Computed values

amorphous SiO₂ with a methylated surface, used as a model of SiOCH, having 2.8 Si-CH₃ and 1.4 OH per square nanometer, reaction [C4H12NSi]* + Ru(dmbd)(CO)3 → [C4H12NSi]Ru(dmbd)(CO)2* + CO (Ru(dmbd)(CO)3 = tricarbonyl(2,3-dimethylbutadiene)ruthenium) at a full inhibitor layer of bis(dimethylamino)dimethylsilane (bound by SiMe2(NMe2)2 + H* → SiC4H12N* + C2H7N; 0.7 per nm²), surface cell area 1.45 nm², p = 10 Pa
functional: transition-state theory on rev-vdW-DF2//r2SCAN+rVV10
remark: not checked against measurements; an unconfirmed saddle; one patch of a glass that a learned potential made; the slab may have a lower form; with estimated vibrations
common logarithm of the net per-site reaction rate in s⁻¹ at 150 °C, competition from other reactions ignored: -17.4
common logarithm of the net per-site reaction rate in s⁻¹ at 250 °C, competition from other reactions ignored: -14.6
common logarithm of the net per-site reaction rate in s⁻¹ at 350 °C, competition from other reactions ignored: -12.6